Q: What does r²SCAN on HSE06 geometries give for the point defect Nb_Zr in m-ZrO2 (charge -1, spin 1, about C1 symmetry, nucleus: Zr with 7 O at 2.05 to 2.29 Å, 3.43 Å from the atom with the most spin)?
A: The spin density integrated over the atom's Voronoi cell is 0.018 electrons.

Q: What does DD-PBE0 on HSE06 geometries give for the point defect In_Hf in HfO2 (Pca2_1) (charge +1, spin 1, about C1 symmetry, nucleus: Hf with 7 O at 2.04 to 2.21 Å, 2.18 Å from the atom with the most spin) (remark: a lower, rearranged state exists; the electron may be partly the host's own)?
A: The spin density integrated over the atom's Voronoi cell is -0.016 electrons.

Q: What does PBEsol on HSE06 geometries give for the point defect Au_Ge in Ge (at the measured lattice, charge -2, spin 1/2, about Cs symmetry, nucleus: Ge with 4 Ge at 2.45 to 2.46 Å, 7.94 Å from the atom with the most spin, mean of 2 alike) (remark: not a gapped ground state in this method; sensitive to the k-mesh)?
A: The spin density integrated over the atom's Voronoi cell is 0.018 electrons.

Task: estimate the PBEsol on HSE06 geometries result for Au on Si's site in 4H-SiC (P63mc) (4H polytype, charge -2, spin 1/2, on the hexagonal site of Si, about Cs symmetry, nucleus: Si with 4 C at 1.80 to 1.90 Å, 3.12 Å from the atom with the most spin, mean of 2 alike).
Answer: spin density integrated over the atom's Voronoi cell 0.005 electrons

Task: estimate the PBEsol on HSE06 geometries result for the (S_Si + Ge_Si) complex in Si (charge +1, spin 1/2, about C3v symmetry, nucleus: Si with 1 S at 2.34 Å and 3 Si at 2.34 to 2.37 Å, 4.19 Å from the atom with the most spin, mean of 3 alike).
Answer: spin density integrated over the atom's Voronoi cell 0.050 electrons

Task: estimate the r²SCAN on HSE06 geometries result for the (F_O + F_O) complex in ordered Hf0.5Zr0.5O2 (Pc) (polar orthorhombic phase, Hf and Zr in alternate (001) planes, charge +1, spin 1/2, on the O site with 1 Hf and 2 Zr at a mean 2.11 Å and the O site with 2 Hf and 1 Zr at a mean 2.11 Å, about C1 symmetry, nucleus: Zr with 5 O at 2.13 to 2.22 Å and 2 F at 2.18 to 2.33 Å, with the most spin) (remark: this charge is never the stable one).
Answer: spin density integrated over the atom's Voronoi cell 0.469 electrons